Fe₂TiP₂ (P3̄m1, trigonal) was studied in HSE06, where its calculated electronic band gap equals 0.0 eV.
Within HSE06, Ba₇As₃ (P6₃mc, hexagonal) is found to have a calculated electronic band gap of 0.0 eV.
Pt2GaTe3 (P-3m1) was studied in HSE06, where its calculated electronic band gap equals 0.0 eV.
Al₂Pt₄HfSc (P6̄m2, hexagonal) was studied in r²SCAN, where its calculated electronic band gap equals 0.0 eV.
Pd₄BaGe (C2/m, monoclinic) was studied in r²SCAN, where its calculated electronic band gap equals 0.0 eV.
C₉H₆CoN₆O₂ (C2/m, monoclinic) was studied in HSE06, where its calculated electronic band gap equals 3.1 eV.
Within HSE06, Cs3ICl2 (P-3m1) is found to have a calculated electronic band gap of 5.0 eV.
Ru₃Ca₂O₈ (C2/m, monoclinic) was studied in HSE06, where its calculated electronic band gap equals 1.8 eV.
Within HSE06, SnCaS₂ (Pmn2₁, orthorhombic) is found to have a calculated electronic band gap of 1.0 eV.
MgNi2F6 (P-31m) was studied in HSE06, where its calculated electronic band gap equals 6.4 eV.
AuNiS₂ (P6₃/mmc, hexagonal) was studied in HSE06, where its calculated electronic band gap equals 0.0 eV.
RuMnBi₂O₈ (Cmmm, orthorhombic) was studied in HSE06, where its calculated electronic band gap equals 0.0 eV.
Zr2AuGa3 (Cm) was studied in r²SCAN, where its calculated electronic band gap equals 0.0 eV.
Within HSE06, OsO₂Br₂ (I4/mmm, tetragonal) is found to have a calculated electronic band gap of 0.0 eV.
Within HSE06, MnPS3 (P21/c) is found to have a calculated electronic band gap of 3.2 eV. Experiment gives MnPS3 (monoclinic, C2/m) an optical gap of 3.0 eV.
Hg₃TlF₇ (C2/m, monoclinic) was studied in r²SCAN, where its calculated electronic band gap equals 2.3 eV.
Y₂LaTl₃Se₆ (C2/m, monoclinic) was studied in r2SCAN+rVV10, where its calculated electronic band gap equals 1.6 eV.
Within HSE06, AlMoSbO6 (P-31c) is found to have a calculated electronic band gap of 1.9 eV.
AuScSe2 (R-3m) was studied in r2SCAN+rVV10, where its calculated electronic band gap equals 0.8 eV.
Within HSE06, ZrSrO₃ (C2/m, monoclinic) is found to have a calculated electronic band gap of 5.3 eV.
ZrTl₂S₃ (P2₁/m, monoclinic) was studied in GW (G₀W₀@r2SCAN), where its calculated electronic band gap equals 1.7 eV.
Cr₈La₂₀C₁₂Te₇ (Fm3̄m, cubic) was studied in r²SCAN, where its calculated electronic band gap equals 0.0 eV.
Within HSE06, Tc₂O₅ (C2/c, monoclinic) is found to have a calculated electronic band gap of 0.0 eV.
MnNiCa₃O₆ (R3̄c, rhombohedral) was studied in HSE06, where its calculated electronic band gap equals 4.1 eV.